Q: What does r2SCAN meta-GGA give for Hf2SnGeO8 in Cmmm (on the lattice of Hf2TiGeO8)?
A: The mean distance to the nearest neighbour is 1.946 Å and the mean distance from the Sn site to its 6 nearest neighbours is 2.048 Å.

Q: What does HSE06 hybrid DFT give for cubic SrTiO3 (under +4.5% shear between [001] and [110])?
A: The mean distance to the nearest neighbour is 2.102 Å, the shortest distance from Sr to its first shell of neighbours is 2.713 Å and the longest distance from Sr to its first shell of neighbours is 2.800 Å.

Q: What does r2SCAN meta-GGA give for Pt4GeTe5 in R-3m (+2.4% biaxial strain in (11-20), no Poisson relaxation)?
A: The mean distance to the nearest neighbour is 2.804 Å, the shortest distance from Te to its first shell of neighbours is 2.763 Å and the longest distance from Te to its first shell of neighbours is 3.021 Å.

Q: What does DFT (PBEsol) give for Rh2Co in C2/m (+1.5% strain along [010], no Poisson relaxation)?
A: The mean distance to the nearest neighbour is 2.561 Å, the shortest distance from Rh to its first shell of neighbours is 2.550 Å and the longest distance from Rh to its first shell of neighbours is 2.704 Å.

Q: What does r2SCAN meta-GGA give for Ag5NiSn2 in R3m (cell parameters taken from Cu5NiSn2)?
A: The mean distance to the nearest neighbour is 2.555 Å and the mean distance from the Ag site to its first shell of neighbours is 2.736 Å.

Q: What does r2SCAN meta-GGA give for In3AlN2P2 in Cm (cell parameters taken from In3AlN2As2)?
A: The mean distance to the nearest neighbour is 2.222 Å and the mean distance from the P site to its 4 nearest neighbours is 2.486 Å.

Task: estimate the r2SCAN meta-GGA result for orthorhombic perovskite LaInO3 (+2.4% biaxial strain in (001), no Poisson relaxation).
Answer: mean distance to the nearest neighbour 2.238 Å, shortest distance from La to its first shell of neighbours 2.396 Å and longest distance from La to its first shell of neighbours 3.046 Å

Q: What does r2SCAN meta-GGA give for a 2D slab of ZrReS4 (cell parameters taken from MoReS4)?
A: The mean distance to the nearest neighbour is 2.405 Å, the height between the outermost atoms is 3.312 Å and the mean distance from the Zr site to its 6 nearest neighbours is 2.503 Å.

Q: What does r2SCAN meta-GGA give for In2CaGe in Fm-3m (cell parameters taken from Li2CaGe)?
A: The mean distance to the nearest neighbour is 2.853 Å and the mean distance from the In site to its 8 nearest neighbours is 2.853 Å.

Q: What does r²SCAN+D3(BJ) give for Pt5S3Se6Te in P3m1 (+2.25% biaxial strain in (0001), no Poisson relaxation)?
A: The mean distance to the nearest neighbour is 2.512 Å, the shortest distance from S to its first shell of neighbours is 2.466 Å and the longest distance from S to its first shell of neighbours is 2.489 Å.

Q: What does r2SCAN meta-GGA give for IrSbSe in P21/c (cell parameters taken from IrSbTe)?
A: The mean distance to the nearest neighbour is 2.654 Å and the mean distance from the Se site to its 4 nearest neighbours is 2.700 Å.

Task: estimate the DFT (PBEsol) result for RbMnS2 in I-4m2 (cell parameters taken from RbMnSe2).
Answer: mean distance to the nearest neighbour 2.627 Å and mean distance from the S site to its 2 nearest neighbours 2.303 Å

Q: What does r²SCAN+rVV10 give for Ti2MoSe2Te4 in P3m1 (cell parameters taken from Ta2MoSe2Te4)?
A: The mean distance to the nearest neighbour is 2.697 Å and the mean distance from the Ti site to its 6 nearest neighbours is 2.748 Å.

Task: estimate the DFT (PBEsol) result for V2GaS4 in I41/amd (+2% strain along [110], no Poisson relaxation).
Answer: mean distance to the nearest neighbour 2.333 Å, shortest distance from V to its first shell of neighbours 2.417 Å and longest distance from V to its first shell of neighbours 2.429 Å

Q: What does r2SCAN meta-GGA give for Sb4Te3 in R-3m (under +1.8% shear between [11-20] and [0001])?
A: The mean distance to the nearest neighbour is 3.006 Å, the shortest distance from Sb to its first shell of neighbours is 2.921 Å and the longest distance from Sb to its first shell of neighbours is 3.185 Å.

Q: What does HSE06 hybrid DFT give for Ba2BiBr in R-3m (-3% biaxial strain in the (0001) plane, other dimensions held)?
A: The mean distance to the nearest neighbour is 3.428 Å, the shortest distance from Ba to its first shell of neighbours is 3.399 Å and the longest distance from Ba to its first shell of neighbours is 3.515 Å.

Q: What does r2SCAN meta-GGA give for BeCd4Se3Te2 in Imm2 (cell parameters taken from BeZn4Se3Te2)?
A: The mean distance to the nearest neighbour is 2.457 Å and the mean distance from the Cd site to its 4 nearest neighbours is 2.553 Å.

Q: What does r2SCAN meta-GGA give for Bi8O8Te3S in P4/mmm (under +4.5% shear between [110] and [001])?
A: The mean distance to the nearest neighbour is 2.497 Å, the shortest distance from O to its first shell of neighbours is 2.277 Å and the longest distance from O to its first shell of neighbours is 2.394 Å.

Q: What does HSE06 hybrid DFT give for CdHgS2 in Pna21 (+1.5% biaxial strain in (001), no Poisson relaxation)?
A: The mean distance to the nearest neighbour is 2.577 Å, the shortest distance from Hg to its first shell of neighbours is 2.586 Å and the longest distance from Hg to its first shell of neighbours is 2.595 Å.

Task: estimate the r2SCAN meta-GGA result for InAl2As2Sb in Cm (cell parameters taken from InAl2P2Sb).
Answer: mean distance to the nearest neighbour 2.462 Å and mean distance from the As site to its 4 nearest neighbours 2.481 Å

Q: What does HSE06 hybrid DFT give for scheelite-type YVO4 in I41/a (-4.5% strain along [001], no Poisson relaxation)?
A: The mean distance to the nearest neighbour is 1.806 Å, the shortest distance from Y to its first shell of neighbours is 2.305 Å and the longest distance from Y to its first shell of neighbours is 2.341 Å.

Task: estimate the r2SCAN meta-GGA result for In3GaBSb5 in R3m (-3% uniaxial strain along [0001], other dimensions held).
Answer: mean distance to the nearest neighbour 2.605 Å, shortest distance from In to its first shell of neighbours 2.742 Å and longest distance from In to its first shell of neighbours 2.773 Å

Q: What does r2SCAN meta-GGA give for Ni2AuZn in I4/mmm (-2.25% biaxial strain in (001), no Poisson relaxation)?
A: The mean distance to the nearest neighbour is 2.564 Å, the shortest distance from Zn to its first shell of neighbours is 2.564 Å and the longest distance from Zn to its first shell of neighbours is 2.652 Å.

Q: What does DFT (PBEsol) give for a 2D slab of GeSb2Te4 (uniaxial Δa/a0 = +2% at fixed transverse dimensions, with a the shortest lattice vector)?
A: The mean distance to the nearest neighbour is 2.945 Å, the height between the outermost atoms is 10.81 Å, the shortest distance from Ge to its first shell of neighbours is 2.792 Å and the longest distance from Ge to its first shell of neighbours is 2.813 Å.

Q: What does r2SCAN meta-GGA give for Cd5BeS3Te3 in Cm (-3.6% biaxial strain in (001), no Poisson relaxation)?
A: The mean distance to the nearest neighbour is 2.436 Å, the shortest distance from S to its first shell of neighbours is 2.066 Å and the longest distance from S to its first shell of neighbours is 2.528 Å.

Q: What does rev-vdW-DF2 give for Ti3VS3Se5 in P3m1 (on the lattice of Mo3VS3Se5)?
A: The mean distance to the nearest neighbour is 2.466 Å and the mean distance from the Ti site to its 6 nearest neighbours is 2.506 Å.

Task: estimate the DFT (PBEsol) result for BaPd2O3 in Cmmm (cell parameters taken from BaCu2O3).
Answer: mean distance to the nearest neighbour 2.065 Å and mean distance from the Pd site to its 4 nearest neighbours 1.964 Å

Q: What does DFT (PBEsol) give for VRhAuZn in I-4m2 (cell parameters taken from TaRhAuZn)?
A: The mean distance to the nearest neighbour is 2.770 Å and the mean distance from the V site to its 12 nearest neighbours is 2.776 Å.

Q: What does r2SCAN meta-GGA give for SnSb3 in R-3m (+2% uniaxial strain along [11-20], other dimensions held)?
A: The mean distance to the nearest neighbour is 2.909 Å, the shortest distance from Sn to its first shell of neighbours is 2.996 Å and the longest distance from Sn to its first shell of neighbours is 3.361 Å.

Task: estimate the r2SCAN meta-GGA result for Zr3TiC2Sn2 in P3m1 (+3.6% strain along [11-20], no Poisson relaxation).
Answer: mean distance to the nearest neighbour 2.458 Å, shortest distance from Ti to its first shell of neighbours 2.178 Å and longest distance from Ti to its first shell of neighbours 2.238 Å

Q: What does HSE06 hybrid DFT give for Yb4Sb2O in I4/mmm (cell parameters taken from Yb4As2O)?
A: The mean distance to the nearest neighbour is 2.515 Å and the mean distance from the Sb site to its 9 nearest neighbours is 3.125 Å.

Q: What does HSE06 hybrid DFT give for Cd2Zn4STe2Se3 in Cm (-3% biaxial strain in the (001) plane, other dimensions held)?
A: The mean distance to the nearest neighbour is 2.450 Å, the shortest distance from S to its first shell of neighbours is 2.301 Å and the longest distance from S to its first shell of neighbours is 2.512 Å.